compound, space group, theory, bulk modulus [GPa]
tetratantalum hafnium pentacarbide, R-3m, PET-OMAD-S (machine-learned potential), 291
MoNiSi2, P21, PET-OMat-S (machine-learned potential), 181